RuAl (Pm-3m), dissolved Mo, rich limits set by the pure elements or spontaneous vacancies, ignoring other compounds by r²SCAN (remark: this method missed its lab check; this route is in doubt) → equilibrium activation energy of diffusion by Ru vacancies, from its most stable site (Ru-rich) 5.90 eV, equilibrium activation energy of diffusion by Al vacancies, from its most stable site (Ru-rich) 6.57 eV, equilibrium activation energy of diffusion by Ru vacancies, from its most stable site (Al-rich) 2.43 eV, equilibrium activation energy of diffusion by Al vacancies, from its most stable site (Al-rich) 8.78 eV